{"compound": "a-InZnO (In:Zn = 1:1)", "system": "O atom (bonded to 4 In; 3.62 Å from the defect) at an O vacancy (charge 0; the missing O was bonded to 3 In and 1 Zn; nearest metals Zn at 1.8 Å, In at 2.0 Å, In at 2.5 Å, In at 2.7 Å and Zn at 2.8 Å)", "method": "HSE06 on r2SCAN geometries", "remark": "such values missed their lab check; a learned potential made the glass; the sign means little, as η is near 1", "nuclear quadrupole coupling constant C_Q of ¹⁷O [MHz]": -1.51}
{"compound": "a-InZnO (In:Zn = 5:1)", "system": "O atom (bonded to 3 In and 1 Zn at 2.10 to 2.21 Å), pristine, quenched model 2", "method": "HSE06 on r2SCAN geometries", "remark": "such values missed their lab check; a learned potential made the glass", "nuclear quadrupole coupling constant C_Q of ¹⁷O [MHz]": -1.17}
{"compound": "a-InGaZnO (In:Ga:Zn = 4:2:3)", "system": "O atom (bonded to 3 In; to 4 In without the defect; 2.59 Å from the defect) at interstitial H (charge -1; as a hydroxyl; nearest metals Zn at 2.4 Å, In at 2.6 Å, In at 2.6 Å, In at 3.0 Å and In at 3.0 Å)", "method": "LAK on r2SCAN geometries", "remark": "such values missed their lab check; a learned potential made the glass; it may ionize in a larger cell; metals trap two of the electrons, and in HSE06 such forms are almost never as stable as charge +1; includes a lasting rearrangement of the glass", "nuclear quadrupole coupling constant C_Q of ¹⁷O [MHz]": 4.21}
{"compound": "InGaZnO4 (amorphous, quench rate = 3 K/ps)", "system": "O atom (bonded to 1 In, 2 Ga and 1 Zn; 3.79 Å from the defect) at an O vacancy holding one H (charge -1; as H on metal; the missing O was bonded to 2 Ga and 2 Zn; nearest metals Zn at 1.3 Å, Zn at 1.6 Å, Ga at 2.3 Å, In at 2.8 Å and Ga at 3.2 Å)", "method": "r2SCAN meta-GGA", "remark": "such values missed their lab check; a learned potential made the glass; it may ionize in a larger cell; metals trap two of the electrons, and in HSE06 such forms are almost never as stable as charge +1; the sign means little, as η is near 1", "nuclear quadrupole coupling constant C_Q of ¹⁷O [MHz]": -3.05, "EFG tensor asymmetry": 0.90}
{"compound": "a-InGaZnO (In:Ga:Zn = 2:2:1)", "system": "O atom (bonded to 1 In, 1 Ga and 1 Zn at 1.83 to 2.13 Å), pristine, quenched model 8", "method": "HSE06 on r2SCAN geometries", "remark": "such values missed their lab check; a learned potential made the glass", "nuclear quadrupole coupling constant C_Q of ¹⁷O [MHz]": 6.23}
{"compound": "a-InGaZnO (In:Ga:Zn = 4:1:1)", "system": "O atom (bonded to 4 In; 3.77 Å from the defect) at an O vacancy (charge +2; the missing O was bonded to 4 In; nearest metals In at 2.3 Å, In at 2.3 Å, In at 2.5 Å, In at 2.6 Å and Ga at 3.7 Å)", "method": "r2SCAN meta-GGA", "remark": "such values missed their lab check; a learned potential made the glass", "nuclear quadrupole coupling constant C_Q of ¹⁷O [MHz]": -0.87, "EFG tensor asymmetry": 0.42}
{"compound": "a-InGaZnO (In:Ga:Zn = 2:1:2)", "system": "O atom (bonded to 2 Ga and 1 Zn; 3.65 Å from the defect) at an O vacancy holding one H (charge +1; as H on metal; the missing O was bonded to 1 In, 1 Ga and 1 Zn; nearest metals Ga at 1.8 Å, Zn at 1.9 Å, In at 2.2 Å, In at 3.5 Å and Ga at 3.5 Å)", "method": "HSE06 on r2SCAN geometries", "remark": "such values missed their lab check; a learned potential made the glass", "nuclear quadrupole coupling constant C_Q of ¹⁷O [MHz]": 4.59}
{"compound": "a-InGaZnO (In:Ga:Zn = 2:1:1)", "system": "O atom (bonded to 1 In and 2 Ga; 2.93 Å from the defect) at an O vacancy (charge +2; the missing O was bonded to 2 In and 2 Zn; nearest metals Zn at 2.2 Å, Zn at 2.4 Å, In at 2.5 Å, In at 2.7 Å and Ga at 2.9 Å)", "method": "HSE06 on r2SCAN geometries", "remark": "such values missed their lab check; a learned potential made the glass; includes a lasting rearrangement of the glass; the sign means little, as η is near 1", "nuclear quadrupole coupling constant C_Q of ¹⁷O [MHz]": 4.92}